DFT results

Ir2GeSi in Pmn21, orthorhombic (uniaxial strain ∥ [100]: -2%) was studied in DFT-PBEsol, where its volume equals 14.6 A^3/atom.